Formula, Symmetry, Case, Theory, Net magnetic moment [μB per atom]
BiFe2NaO6, R3, FM ordering, HSE06, 0.80